First-principles data

crystal; symmetry; case; functional; result
PbTi2SnO6 (lead titanium tin oxide); P4/mmm; -; PBEsol; min. optical phonon freq. at Γ (imag. as negative) -176.0 cm^-1
Mg3SnSe2Te2; Pmmm; -; PBEsol; average volume per atom 24.8 Å3/atom
Hf3CrN4 (hafnium chromium nitride); Pm-3m; -; PBE; formation enthalpy -1.43 eV per atom
TiPd6Ge3Si3; P3m1; lattice fixed to that of TiCo6Ge3Si3; PBE; magnetic moment 0.04 μB per atom